1. methylated amorphous SiO2 (a model of SiOCH), with 2.8 Si-CH3 and 1.4 OH per nm², reaction Ru(tmm)(CO)3 → Ru(tmm)(CO)2* + CO (Ru(tmm)(CO)3 = tricarbonyl(trimethylenemethane)ruthenium) at a full inhibitor layer of acetic acid (bound by AcOH + OH* → C2H3O2* + H2O; 0.7 per nm²), 1.45 nm² cell, gas at 10 Pa: transition-state theory on optB88-vdW//r²SCAN+rVV10 (remark: not checked against measurements; an unconfirmed saddle; one patch of a glass that a learned potential made; the slab may have a lower form; with estimated vibrations) Arrhenius parameter Ea for the rate constant from the adsorbed state at 250 °C 1.63 eV, log10(k/s⁻¹) from the adsorbed state at 250 °C -2.6, log10 of the rate constant of the reverse reaction in s⁻¹ at 250 °C 10.1, log10 of the reaction probability per surface collision at 250 °C -14.7
2. clean (110) facet of W, reaction MoCp2H2 → MoH(C5H5)2* + H* (MoCp2H2 = bis(cyclopentadienyl)dihydridomolybdenum) at a full inhibitor layer of butanethiol (bound by BuSH → C4H9* + S* + ½ H2; 2.7 per nm²), less one molecule per cell,, surface cell area 1.48 nm², p = 10 Pa: transition-state theory on r²SCAN+rVV10 (remark: not checked against measurements; the inhibitors move aside, over an unknown barrier; with estimated vibrations) Arrhenius parameter Ea for the rate constant from the adsorbed state at 250 °C 0.51 eV, log10(A / s⁻¹) for the reaction from the adsorbed state at 250 °C 13.1, log10(k/s⁻¹) from the adsorbed state at 250 °C 8.2, log10 of the rate constant of the reverse reaction in s⁻¹ at 250 °C 5.0, log10 of the reaction probability per surface collision at 250 °C 0.0
3. clean (0001) facet of Ru, reaction HfI4 → HfI4* (between the inhibitors) at a full inhibitor layer of bis(dimethylamino)dimethylsilane (bound by SiMe2(NMe2)2 → SiC6H17N2* + ½ H2; 1.9 per nm²), surface cell area 1.57 nm², p = 10 Pa: transition-state theory on r²SCAN+rVV10 (remark: not checked against measurements; from a constrained structure, not a true saddle; the inhibitors move aside, over an unknown barrier; the top may be a constrained point on the way into the layer; with estimated vibrations) Arrhenius parameter Ea for the rate constant from the adsorbed state at 250 °C 0.40 eV, log10(A / s⁻¹) for the reaction from the adsorbed state at 250 °C 12.7, log10(k/s⁻¹) from the adsorbed state at 250 °C 8.9, log10 of the rate constant of the reverse reaction in s⁻¹ at 250 °C -12.9, log10 of the reaction probability per surface collision at 250 °C -5.2
4. amorphous HfO2 with 6.7 OH per nm², reaction Hf(NMe2)4 → HfC8H24N4(H)* (in which the surface's O-H bond parts, with what it took from the surface in brackets; Hf(NMe2)4 = tetrakis(dimethylamido)hafnium) at a full inhibitor layer of chlorotrimethylsilane (bound by SiMe3Cl + H* → SiC3H9* + HCl; 2.5 per nm²), 1.19 nm² cell, gas at 10 Pa: transition-state theory on ωB97M-V//r²SCAN+rVV10 (remark: not checked against measurements; one patch of a glass that a learned potential made; with estimated vibrations) Arrhenius parameter Ea for the rate constant from the adsorbed state at 250 °C 0.49 eV, log10(k/s⁻¹) from the adsorbed state at 250 °C 6.2, log10(forward TOF / s⁻¹) at 250 °C, without the back reaction -0.7
5. hydroxylated m-ZrO₂(-111) with 4.5 bridging OH/nm², reaction C2H3O2* + H2O → AcOH + OH* at a full inhibitor layer of acetic acid (bound by AcOH + OH* → C2H3O2* + H2O; 4.5 per nm²), surface cell area 1.33 nm², p = 10 Pa: transition-state theory on r²SCAN+rVV10 (remark: this method missed its lab check on layers' densities and losses; a higher saddle may lie on the way; the saddle may be that of another motion) Arrhenius parameter Ea for the rate constant from the adsorbed state at 250 °C 1.40 eV, log10(A / s⁻¹) for the reaction from the adsorbed state at 250 °C 12.8, log10(k/s⁻¹) from the adsorbed state at 250 °C -0.7, log10 of the rate constant of the reverse reaction in s⁻¹ at 250 °C 11.4, log10 of the reaction probability per surface collision at 250 °C -8.8
6. clean (110) facet of Mo, reaction [C4H9S]* + Mo(cht)(CO)3 → [C4H9S]Mo(cht)(CO)2* + CO (Mo(cht)(CO)3 = tricarbonyl(cycloheptatriene)molybdenum) at a full inhibitor layer of butanethiol (bound by BuSH → C4H9S* + ½ H2; 5.9 per nm²), surface cell area 1.54 nm², p = 10 Pa: transition-state theory on r²SCAN+rVV10 (remark: not checked against measurements; a higher saddle may lie on the way; a spectator ligand has slipped on or left its metal; from a constrained structure, not a true saddle; the products lie above the transition state; with estimated vibrations) Arrhenius parameter Ea for the rate constant from the adsorbed state at 250 °C 2.04 eV, log10(A / s⁻¹) for the reaction from the adsorbed state at 250 °C 9.7, log10(k/s⁻¹) from the adsorbed state at 250 °C -9.9, log10 of the reaction probability per surface collision at 250 °C -25.3
7. clean (0001) facet of Co, reaction Ru(EtCp)2 → C14H17Ru* + H* (by C-H scission; Ru(EtCp)2 = bis(ethylcyclopentadienyl)ruthenium) at a full inhibitor layer of (dimethylamino)trimethylsilane (bound by SiMe3(NMe2) → SiC5H14N* + ½ H2; 2.0 per nm²), surface cell area 1.47 nm², p = 10 Pa: transition-state theory on rev-vdW-DF2//r²SCAN+rVV10 (remark: not checked against measurements; the inhibitors move aside, over an unknown barrier; with estimated vibrations) Arrhenius parameter Ea for the rate constant from the adsorbed state at 250 °C 0.91 eV, log10(k/s⁻¹) from the adsorbed state at 250 °C 4.3, log10 of the rate constant of the reverse reaction in s⁻¹ at 250 °C 8.1, log10 of the reaction probability per surface collision at 250 °C -7.4
8. a-Si₃N₄ surface bearing 4.3 NH₂ groups and 4.3 NH groups per nm², reaction NH2* + triazole → C2H2N3* + NH3 (triazole = 1,2,4-triazole), surface cell area 1.16 nm², p = 10 Pa: transition-state theory on HSE06-D3(BJ)//r²SCAN+rVV10 (remark: r2SCAN+rVV10 missed its lab check on sticking probabilities; a lower path may exist; its edge-sharing tetrahedra may be unusually reactive; one patch of a glass that a learned potential made; the slab has a lower form) Arrhenius parameter Ea for the rate constant from the adsorbed state at 250 °C 1.45 eV, log10(k/s⁻¹) from the adsorbed state at 250 °C -1.6, log10 of the rate constant of the reverse reaction in s⁻¹ at 250 °C 0.1, log10 of the reaction probability per surface collision at 250 °C -8.9
9. clean (111) facet of Cu, reaction [C2H5S]* + Hf(NMe2)4 → NMe2* + [C2H5S]Hf(NMe2)3 (Hf(NMe2)4 = tetrakis(dimethylamido)hafnium) at a full inhibitor layer of ethanethiol (bound by EtSH → C2H5S* + ½ H2; 6.1 per nm²), surface cell area 1.48 nm², p = 10 Pa: transition-state theory on optB88-vdW//r²SCAN+rVV10 (remark: not checked against measurements; a higher saddle may lie on the way; a surface atom is drawn up, over an unknown barrier; an inhibitor lifts off the surface, over an unknown barrier; from a constrained structure, not a true saddle; includes a rearrangement of the surface; the top may be a constrained point on the way into the layer; with estimated vibrations) Arrhenius parameter Ea for the rate constant from the adsorbed state at 250 °C 2.41 eV, log10(k/s⁻¹) from the adsorbed state at 250 °C -13.3, log10 of the rate constant of the reverse reaction in s⁻¹ at 250 °C 5.8, log10 of the reaction probability per surface collision at 250 °C -26.8
10. amorphous Al₂O₃ with 7.2 OH/nm², reaction O-H* + MoO2Cl2 → O-MoO2Cl* + HCl at a full inhibitor layer of benzotriazole (bound by benzotriazole + OH* → C6H4N3* + H2O; 3.6 per nm²), surface cell area 1.11 nm², p = 10 Pa: transition-state theory on HSE06-D3(BJ)//r²SCAN+rVV10 (remark: not checked against measurements; one patch of a glass that a learned potential made; the slab has a lower form; with estimated vibrations) Arrhenius parameter Ea for the rate constant from the adsorbed state at 400 °C 1.50 eV, log10(k/s⁻¹) from the adsorbed state at 400 °C 0.1, log10 of the rate constant of the reverse reaction in s⁻¹ at 400 °C 8.8, kB T² d ln k_des/dT for the gaseous product at 400 °C 0.45 eV, log10 of the rate coefficient for desorption of the gaseous product in s⁻¹ at 400 °C 12.7, log10 of the reaction probability per surface collision at 400 °C -12.9
11. clean (111) facet of Pt, reaction Hf(NMe2)4 → C8H23HfN4* + H* (by C-H scission; Hf(NMe2)4 = tetrakis(dimethylamido)hafnium) at a full inhibitor layer of bis(dimethylamino)dimethylsilane (bound by SiMe2(NMe2)2 → SiC6H17N2* + ½ H2; 1.2 per nm²), less one molecule per cell,, surface cell area 1.67 nm², p = 10 Pa: transition-state theory on rev-vdW-DF2//r²SCAN+rVV10 (remark: not checked against measurements; with estimated vibrations) Arrhenius parameter Ea for the rate constant from the adsorbed state at 250 °C 0.97 eV, log10(k/s⁻¹) from the adsorbed state at 250 °C 3.8, log10 of the rate constant of the reverse reaction in s⁻¹ at 250 °C 2.3, log10 of the reaction probability per surface collision at 250 °C 0.0
12. pristine C54-TiSi₂(001), reaction Ru(dmpd)2 → C14H21Ru* + H* (by C-H scission; Ru(dmpd)2 = bis(2,4-dimethylpentadienyl)ruthenium), surface cell area 1.57 nm², p = 10 Pa: transition-state theory on r²SCAN+rVV10 (remark: this method missed its lab check on sticking probabilities; a higher saddle may lie on the way; crowded by its periodic images; includes a rearrangement of the surface; other bonds change too; the adsorbed molecule has a nearly broken bond; the slab has a lower form) Arrhenius parameter Ea for the rate constant from the adsorbed state at 250 °C 1.14 eV, log10(A / s⁻¹) for the reaction from the adsorbed state at 250 °C 11.6, log10(k/s⁻¹) from the adsorbed state at 250 °C 0.6
13. amorphous WO₃ with 4.1 OH/nm² (model of the native oxide on W), reaction [C4H12NSi]H* + Ru(EtCp)2 → [C4H12NSi]Ru(EtCp)* + EtCpH (Ru(EtCp)2 = bis(ethylcyclopentadienyl)ruthenium) at a full inhibitor layer of bis(dimethylamino)dimethylsilane (bound by SiMe2(NMe2)2 + 2 H* → SiC4H13N* + C2H7N; 2.0 per nm²), surface cell area 1.46 nm², p = 10 Pa: transition-state theory on rev-vdW-DF2//r²SCAN+rVV10 (remark: not checked against measurements; a structure isn't fully relaxed; from a constrained structure, not a true saddle; one patch of a glass that a learned potential made; with estimated vibrations) Arrhenius parameter Ea for the rate constant from the adsorbed state at 250 °C 4.64 eV, log10(k/s⁻¹) from the adsorbed state at 250 °C -31.5, log10 of the reaction probability per surface collision at 250 °C -44.1
14. bare TiN(100), reaction [C5H7O2]* + Ru(PhEt)(Et-chd) → [C5H7O2]Ru(PhEt)* + Et-chd (Ru(PhEt)(Et-chd) = (1-ethyl-1,4-cyclohexadiene)(ethylbenzene)ruthenium) at a full inhibitor layer of acetylacetone (enol) (bound by Hacac → C5H7O2* + ½ H2; 3.4 per nm²), 1.78 nm² cell, gas at 10 Pa: transition-state theory on r²SCAN+rVV10 (remark: not checked against measurements; from a constrained structure, not a true saddle; with estimated vibrations) Arrhenius parameter Ea for the rate constant from the adsorbed state at 250 °C 5.14 eV, log10(A / s⁻¹) for the reaction from the adsorbed state at 250 °C 13.9, log10(k/s⁻¹) from the adsorbed state at 250 °C -35.6, log10 of the reaction probability per surface collision at 250 °C -49.0
15. amorphous Ta2O5 with 4.7 OH per nm², reaction [C2H3O2]H* + HfCl4 → [C2H3O2]HfCl3* + HCl at a full inhibitor layer of acetic acid (bound by AcOH + OH* → C2H3O2* + H2O; 3.9 per nm²), 1.27 nm² cell, gas at 10 Pa: transition-state theory on r²SCAN+rVV10 (remark: not checked against measurements; an unconfirmed saddle; one patch of a glass that a learned potential made; the slab has a lower form; with estimated vibrations) Arrhenius parameter Ea for the rate constant from the adsorbed state at 250 °C 1.35 eV, log10(A / s⁻¹) for the reaction from the adsorbed state at 250 °C 13.1, log10(k/s⁻¹) from the adsorbed state at 250 °C 0.1, log10 of the rate constant of the reverse reaction in s⁻¹ at 250 °C 9.3, log10 of the reaction probability per surface collision at 250 °C -0.2
16. H-capped silicon (100)-(2×1) surface, one H on each atom of the dimers, reaction pyridine → C5H5N* (in which the surface's Si-Si bond parts), surface cell area 1.18 nm², p = 10 Pa: transition-state theory on HSE06-D3(BJ)//r²SCAN+rVV10 (remark: r2SCAN+rVV10 missed its lab check on sticking probabilities) Arrhenius parameter Ea for the rate constant from the adsorbed state at 250 °C 0.87 eV, log10(k/s⁻¹) from the adsorbed state at 250 °C 3.2, log10 of the rate constant of the reverse reaction in s⁻¹ at 250 °C 6.2, log10(forward TOF / s⁻¹) at 250 °C, without the back reaction -5.9